{"compound": "actinium bromide", "space_group": "P6_3/m", "method": "r²SCAN+rVV10", "bulk over shear modulus": 1.95, "longitudinal sound speed [km/s]": 2.94, "transverse sound speed [km/s]": 1.62, "mean sound speed [km/s]": 1.81, "Debye temperature [K]": 167, "minimum lattice thermal conductivity [W/(m K)]": 0.33}
{"compound": "Mn3Ni12Zn", "space_group": "P4/mmm", "method": "DFT-r2SCAN", "magnetic moment [μB/atom]": 1.11}
{"compound": "AgCl7Fr2", "space_group": "I4/mmm", "method": "r²SCAN+rVV10", "mean Bader basin volume (Fr) [Å³]": 42.9, "mean Bader basin volume (Ag) [Å³]": 15.3, "mean Bader basin volume (Cl) [Å³]": 29.0}
{"compound": "Al4Cu2La3", "space_group": "C2/m", "method": "DFT-r2SCAN", "interband ε2 (3 eV)": 9.9, "interband ε2 (5 eV)": 7.1}
{"compound": "F8GdLiU", "space_group": "I-4", "method": "r²SCAN+U", "quadrupole coupling size (Gd) [MHz]": 53.6, "highest NQR line (Gd) [MHz]": 26.9}
{"compound": "Cu3Sc2Zr", "space_group": "P4/mmm", "method": "DFT-r2SCAN", "magnetic moment [μB/atom]": 0.00}
{"compound": "MgPdSn2Sr", "space_group": "P4/nmm", "method": "DFT-r2SCAN", "interband ε2 (0.5 eV)": 60, "interband ε2 (0.75 eV)": 37, "interband ε2 (1 eV)": 26, "interband ε2 (1.25 eV)": 18, "interband ε2 (1.5 eV)": 15, "interband ε2 (2 eV)": 11}
{"compound": "LaNiIr2Al4", "space_group": "R-3m", "method": "DFT-r2SCAN", "nearest neighbours (Ni–Al) [Å]": 2.42, "nearest neighbours (Ir–Al) [Å]": 2.53, "nearest neighbours (La–Al) [Å]": 3.19}